DFT results

Within r²SCAN, substitutional Mg on the Dy site (Mg_Dy) in dysprosium oxide (Dy2O3) [Ia-3] (site 8a, first coordination shell 6 × O, average site–O distance 2.28 Å) is found to have a N_unpaired (excluding 4f, q = +3) of 0.0.